2H-aluminum nitride, vacant nitrogen site complexed with sulfur at the nitrogen position, charge state -2 by DFT-r2SCAN (remark: such values missed their lab check, which had only other elements) → initial-state Al 2p BE shift vs. pristine bulk (one atom, 1.2 Å from defect center) -1.97 eV, Al 2p binding-energy shift from the defect-free crystal in the initial-state approximation (average of 2 atoms 2.3 Å from the defect center) -1.52 eV, Al 2p binding-energy shift from the defect-free crystal in the initial-state approximation (average of 2 atoms 2.7 Å from the defect center) -0.56 eV, initial-state Al 2p BE shift vs. pristine bulk (one atom, 3.2 Å from defect center) -1.64 eV, initial-state Al 2p BE shift vs. pristine bulk (one atom, 3.3 Å from defect center) -1.10 eV, initial-state Al 2p BE shift vs. pristine bulk (one atom, 3.4 Å from defect center) -0.74 eV